First-principles data

At the DD-PBE0 on r2SCAN geometries level, an extra Y atom in organosilicate glass (SiCOH) with one methyl group to three Si (mean over cells' lowest sites) (remark: not checked against measurements; the glass is a bond-switching model) shows a (2+/+) level relative to the valence band maximum of 4.25 eV and a (+/0) level relative to the valence band maximum of 7.14 eV. At the HSE06 on r2SCAN geometries level, an O atom (bonded to 1 In and 3 Ga; 2.67 Å from the defect) at an O vacancy (charge 0; the missing O was bonded to 1 In and 3 Ga; nearest metals Ga at 1.4 Å, In at 2.0 Å, Ga at 2.3 Å, Ga at 2.6 Å and Ga at 3.5 Å) in amorphous In-Ga-Zn oxide (In:Ga:Zn = 1:2:1) (remark: such values missed their lab check; a learned potential made the glass; the sign means little, as η is near 1) shows a ¹⁷O NMR quadrupolar coupling parameter C_Q of -3.26 MHz. At the transition-state theory with Eckart tunneling on ωB97M-V//ωB97X-D3(BJ) level, the gas-phase ligand exchange Sc(Me-amd)Cp2 + SiH2Cl2 → ScCp2Cl + SiH2ClN(C(CH3)(NCH3))(CH3) (Me-amd: N,N'-dimethylacetamidinate) (remark: not checked against measurements) shows a base-10 logarithm of the high-pressure-limit probability of reaction per collision at 100 °C of -10.3, a base-10 logarithm of the high-pressure-limit probability of reaction per collision at 200 °C of -9.9, a base-10 logarithm of the high-pressure-limit probability of reaction per collision at 300 °C of -9.6 and a base-10 logarithm of the high-pressure-limit probability of reaction per collision at 400 °C of -9.3. According to RPBE//rev-vdW-DF2, the elementary step PFO* + * → PF* + O* on Pt(111) (remark: not checked against measurements) has a reaction energy at infinite separation of the adsorbed species of 0.89 eV. According to rev-vdW-DF2, atomic I adsorbed on Si-terminated TaSi2(10-12) precovered with 7.9 Si per nm² (1.53 nm² cell) (remark: the surface itself rearranges) has a shortest adsorbate-to-substrate I–Si bond distance of 2.46 Å. At the r²SCAN level, Al substituting for Hf at the (110) twin boundary in monoclinic HfO2 (substituting for Hf 1.8 Å from the boundary plane, charge -1, one solute atom per 1.15 nm²) (remark: not checked against measurements; no finite-size charge correction) shows a solute segregation energy, referenced to a substitutional site in bulk HfO<sub>2</sub> (negative values favour segregation) of 0.17 eV. At the r2SCAN ΔSCF on r2SCAN+rVV10 geometries level, a Zr atom (in C9H17N2Zr; bonded to 2 N and 5 C, and to 2 N and Al of the surface) of reacted ZrCp(NMe2)3 (split into C9H17N2Zr (on Al and N) and C2H6N (on Al)) on bare AlN(10-10) surface (coverage = 0.59/nm2) (remark: not checked against measurements; other products may be lower; less sure, as electrons probably drifted into a level that the hole pulls down; less sure for a transition metal in a compound) shows a Zr 3d5/2 core-level binding-energy shift relative to Zr bonded to 3 N and 5 C in gaseous ZrCp(NMe2)3 of 1.27 eV and a final-state (screening) part of the Zr 3d5/2 shift (relative to Zr bonded to 3 N and 5 C in gaseous ZrCp(NMe2)3) of -1.35 eV. According to transition-state theory on rev-vdW-DF2//r2SCAN+rVV10, the reaction Si-H* + Ta(OEt)5 → Si-Ta(OEt)4* + EtOH (ligand exchange on a hydrogen-ended surface) on Si(100)-(2×1), with one H on each dimer atom (1.18 nm² cell) (remark: not checked against measurements; crowded by its periodic images; the products lie above the transition state) has a log10(k<sub>f</sub>/s⁻¹) at 100 °C starting from the adsorbed pre-reaction complex of -0.2, a log10(k<sub>f</sub>/s⁻¹) at 200 °C starting from the adsorbed pre-reaction complex of 2.6, a log10(k<sub>f</sub>/s⁻¹) at 300 °C starting from the adsorbed pre-reaction complex of 4.4 and a log10(k<sub>f</sub>/s⁻¹) at 400 °C starting from the adsorbed pre-reaction complex of 5.7. At the r²SCAN level, K on Ba's site in rhombohedral BaTiO3 in R3m shows a nearest-neighbour distance d<sub>NN</sub> of K (neighbour: O), charge +1 of 2.53 Å and a K displacement from the ideal lattice site, charge state +1 of 0.13 Å. According to binary-encounter-Bethe (BEB) theory on G0W0 levels//ωB97X-D3(BJ), gaseous MoCl2(PMe3) (name: dichloro(trimethylphosphine)molybdenum) (remark: not checked against measurements) has a σ<sub>ion</sub> (total, electron impact, 50 eV) of 26.4 Å², a σ<sub>ion</sub> (total, electron impact, 70 eV) of 27.2 Å², a σ<sub>ion</sub> (total, electron impact, 100 eV) of 25.9 Å², a σ<sub>ion</sub> (total, electron impact, 200 eV) of 19.9 Å², a σ<sub>ion</sub> (total, electron impact, 500 eV) of 11.4 Å² and a σ<sub>ion</sub> (total, electron impact, 1000 eV) of 6.82 Å². According to r2SCAN with a full core hole, an O atom (neighbours Ga at 1.84 Å (which has 4 O), Ga at 1.88 Å (4 O), Ga at 1.96 Å (5 O)) in amorphous gallium zinc oxide with an atomic Ga:Zn ratio of 1:2 (melt-quench model no. 5, without defects, 1 eV smearing, energy calibration from the experimental ZnO peak position) (remark: such values missed their lab check; a learned potential made the glass) has a rising-edge energy at 0.25 Mb in the O K-edge absorption spectrum of 533.12 eV, a centre of gravity of the oxygen K-edge X-ray absorption spectrum over 528–548 eV of 538.90 eV, an E<sub>peak</sub> (O K-edge XAS, peak 1 of 2) of 535.1 eV and a position of the 2nd of 2 oxygen K-edge absorption peaks of 537.6 eV. At the HSE06 level, a Ni-for-Hf substitution in zircon-type HfSiO<sub>4</sub> (charge -2, spin 1, about C2v symmetry, nucleus: Hf with 8 O at 2.06 to 2.31 Å, 3.43 Å from the atom with the most spin, mean of 2 alike) shows a local spin population from Voronoi analysis of 0.001 electrons and a d-projected spin magnetization within the atom's PAW sphere of 0.001 electrons.